First-principles data

Q: What does GGA-PBEsol give for CsW2O6 (Fd-3m, No. 227) (-4.5% (001) biaxial strain, out-of-plane dimension fixed)?
A: The density of electronic states g(E) within roughly 0.4 eV on either side of the Fermi level is 0.483 states/eV per atom, the ΔE vs. the undeformed cell is 63.94 meV per atom and the mean in-plane normal stress in the tension-positive convention is -15.49 GPa.

Task: estimate the r²SCAN result for TiV3O8 (P2/m) (at 10 GPa).
Answer: density of electronic states g(E) within roughly 0.4 eV on either side of the Fermi level 0.390 states/eV per atom, degree of spin polarisation around E_F 99.44 % and highest spin moment of any atom 1.271 Bohr magnetons

Q: What does WC give for La3Ir2 (R-3, No. 148)?
A: The density of electronic states g(E) within roughly 0.4 eV on either side of the Fermi level is 0.807 states/eV per atom.

Task: estimate the GGA-PBE result for HfTa3Se5O3 (Pmm2, No. 25).
Answer: density of electronic states g(E) within roughly 0.4 eV on either side of the Fermi level 0.287 states/eV per atom

Q: What does revPBE give for WFe (Cmmm, No. 65)?
A: The density of electronic states g(E) within roughly 0.4 eV on either side of the Fermi level is 0.744 states/eV per atom and the highest spin moment of any atom is 2.047 Bohr magnetons.

Task: estimate the r2SCAN+D4 result for CuIn5Se8 (F-43m).
Answer: density of electronic states g(E) within roughly 0.4 eV on either side of the Fermi level 0.269 states/eV per atom

Task: estimate the SCAN result for Ge2InSb3Se8 (C222, No. 21).
Answer: density of electronic states g(E) within roughly 0.4 eV on either side of the Fermi level 0.231 states/eV per atom

Task: estimate the GGA-PBEsol result for CrFe2 (Fmmm, No. 69).
Answer: density of electronic states g(E) within roughly 0.4 eV on either side of the Fermi level 0.985 states/eV per atom and highest spin moment of any atom 1.990 Bohr magnetons

Task: estimate the rSCAN result for Nb5N6 (P6_3/mcm, No. 193).
Answer: density of electronic states g(E) within roughly 0.4 eV on either side of the Fermi level 0.284 states/eV per atom

Task: estimate the LDA result for Ta2VC3 (C2/m, No. 12) (Immm configuration).
Answer: density of electronic states g(E) within roughly 0.4 eV on either side of the Fermi level 0.455 states/eV per atom

Task: estimate the GGA-PBE result for HfMo5N6 (C2/m, No. 12).
Answer: density of electronic states g(E) within roughly 0.4 eV on either side of the Fermi level 0.380 states/eV per atom

Task: estimate the r²SCAN result for Au2CuSn3 (P63/mmc) (-2.25% biaxial strain in the (0001) plane, other dimensions held).
Answer: density of electronic states g(E) within roughly 0.4 eV on either side of the Fermi level 0.315 states/eV per atom, ΔE vs. the undeformed cell 15.37 meV per atom and mean in-plane normal stress in the tension-positive convention -5.137 GPa

Q: What does GGA-PBE give for Ti3Nb3Al2C4 (P-3m1, No. 164) ((0001) in-plane biaxial strain of +2%)?
A: The density of electronic states g(E) within roughly 0.4 eV on either side of the Fermi level is 0.341 states/eV per atom.

Task: estimate the vdW-DF-C09 result for Mo2VReS8 (P-6m2, No. 187).
Answer: density of electronic states g(E) within roughly 0.4 eV on either side of the Fermi level 0.396 states/eV per atom, degree of spin polarisation around E_F 1.38 % and highest spin moment of any atom 0.453 Bohr magnetons

Task: estimate the r²SCAN result for Al2Pt (I4/mcm, No. 140) (at the lattice parameters of Al2Cu).
Answer: density of electronic states g(E) within roughly 0.4 eV on either side of the Fermi level 0.290 states/eV per atom

Q: What does PW91 give for NbCr2 (P63/mmc)?
A: The density of electronic states g(E) within roughly 0.4 eV on either side of the Fermi level is 1.099 states/eV per atom.